compound	symmetry	system	theory	remark	result
Sc6P2As3Sb	P-1, No. 2	-	PBEsol	-	D(E) averaged from about 0.4 eV below to about 0.4 eV above EF 0.180 states/eV per atom
Ni3ZnAl2	P4/mmm	Cu substituting for Al, 1 in 8	GAM	-	D(E) averaged from about 0.4 eV below to about 0.4 eV above EF 0.533 states/eV per atom
MnP-type tungsten monophosphide	Pnma, No. 62	Bi-on-P substitution, 1-in-16 replacement	PBEsol	-	substitution energy E_sub 4.32 eV
TiRhCoSn intermetallic	F-43m, No. 216	-	r²SCAN	not the ground state	elastic constant C12 152.2 GPa; elastic constant C44 102.7 GPa; largest single-site spin moment (m_max) 1.650 Bohr magnetons; Voigt-Reuss-Hill Poisson ratio ν_VRH 0.324